First-principles data

HSE12 predicts that a neutral selenium antisite on the tellurium site (site 7 of 7) in ordered Zr0.75Ti0.25Se0.25Te1.75 (P3m1, #156) (36 atoms/cell) has a DOS within ~0.4 eV of EF of 0.219 states/eV per atom.
HSE03 predicts that a neutral scandium monovacancy in MgSc2Au4Al (R-3m, #166) (32 atoms/cell) has a DOS within ~0.4 eV of EF of 0.394 states/eV per atom.
hybrid DFT (HSE06) predicts that Mo4Fe3 (Cmmm, #65) has a DOS within ~0.4 eV of EF of 0.621 states/eV per atom and a largest atomic spin magnetic moment of 2.922 μB.
DFT (PBEsol) predicts that a neutral yttrium monovacancy (next to 3 Ge and 3 Se) in ordered Y3GeSe1.5S0.5 (P-1, #2) (36 atoms/cell) has a DOS within ~0.4 eV of EF of 0.303 states/eV per atom.
rVV10 gives AlB2-type NbB2 (P6/mmm) a DOS within ~0.4 eV of EF of 0.335 states/eV per atom.
DFT (r2SCAN) gives Hf3TaRu2 (P4/mmm, #123) a DOS within ~0.4 eV of EF of 0.585 states/eV per atom.
hybrid DFT (HSE06) predicts that a neutral Cr vacancy in CrTiHfN3 (P3m1) (24-atom cell) (remark: not the ground state) has a DOS within ~0.4 eV of EF of 0.205 states/eV per atom, a spin polarisation in the vicinity of the Fermi level of -13.53 %, a cell spin magnetic moment of 5.931 μB and a largest atomic spin magnetic moment of 2.460 μB.
DFT (PBEsol) predicts that titanium at the hafnium position in HfSb2 (P4/nmm, #129) (1 out of 8) has a DOS within ~0.4 eV of EF of 0.370 states/eV per atom.
DFT (LDA) predicts that Sc2Zr3N4 (P-3m1, #164) has a DOS within ~0.4 eV of EF of 0.386 states/eV per atom.
hybrid DFT (HSE06) gives a neutral tin antisite on the germanium site in La2SnGe2 (P4/mbm, #127) (30 atoms/cell) a DOS within ~0.4 eV of EF of 0.353 states/eV per atom.
AM05 gives MgLu2Ge2 (P4/mbm, #127) a DOS within ~0.4 eV of EF of 0.300 states/eV per atom.
DFT (LDA) predicts that a neutral vanadium antisite on the nickel site (site 3 of 3) in V3Ni5 (Pbam, #55) (32 atoms/cell) has a DOS within ~0.4 eV of EF of 1.115 states/eV per atom.